Simulation summary

* KTa(BO3)2 (R-3m): DFT-r2SCAN magnetic moment 0.0 μB/atom
* Li₄Mn₂As₃ (C222): DFT-r2SCAN magnetic moment 0.4 μB/atom
* PbI₂ (Cmcm): DFT-PBE magnetic moment 0.0 μB/atom
* Y₂Cr₄Al₃C₃ (C2/m): DFT-r2SCAN magnetic moment 0.0 μB/atom
* CoMnPN3 (Cm): r2SCAN+rVV10 magnetic moment 0.0 μB/atom
* CrNbO4 (Imma): r2SCAN+U magnetic moment 0.0 μB/atom
* ZrF₄ (P2₁/c): r2SCAN0 magnetic moment 0.0 μB/atom
* K₂Au₃Tl (P6₃/mmc): DFT-r2SCAN magnetic moment 0.0 μB/atom
* TlBS₃ (P2₁/c): DFT-PBE magnetic moment 0.0 μB/atom
* SnSbAs₂ (R3̄m): DFT-r2SCAN magnetic moment 0.0 μB/atom
* SrCaFe₂O₆ (Imm2): r2SCAN+U magnetic moment 0.8 μB/atom
* BaCd₂V₂O₈ (P3̄): DFT-r2SCAN magnetic moment 0.0 μB/atom
* Gd₂UO₄Se (R3̄m): DFT-r2SCAN magnetic moment 1.5 μB/atom
* Bi₂Ni₃Mn₂O₁₂ (R3̄): DFT-r2SCAN magnetic moment 0.2 μB/atom
* SrPbP₂S₆ (P2₁): r2SCAN+rVV10 magnetic moment 0.0 μB/atom
* Na2Te2O5 (C2/c): r2SCAN+rVV10 magnetic moment 0.0 μB/atom